Computed values

W(110)-(2×1)-O (0.5 ML, threefold hollow sites), reaction H2 → H* + H*, supercell area of 1.13 nm² | r2SCAN+rVV10 (remark: this method missed its lab check on barriers; the saddle may be that of another motion) | ETS − EIS, with the adsorbed state as initial state (IS): 0.07 eV | ETS − E(separated reactants): 0.01 eV
h-BN in P63/mmc, vacancy of N next to interstitial H, at the measured lattice, charge +1, spin 1/2, about Cs symmetry, nucleus: B with 3 N at 1.43 to 1.47 Å, 2.43 Å from the atom with the most spin, mean of 2 alike | HSE (remark: this charge is never the stable one; in a test radical the isotropic part was over 25% off the all-electron value) | smallest-magnitude principal value of the ¹¹B hyperfine tensor: 10.3 MHz | principal ¹¹B hyperfine coupling constant with the second-largest absolute value: 10.5 MHz | largest-magnitude principal value of the ¹¹B hyperfine tensor: 15.1 MHz | core polarisation term of the ¹¹B isotropic HFCC: -1.08 MHz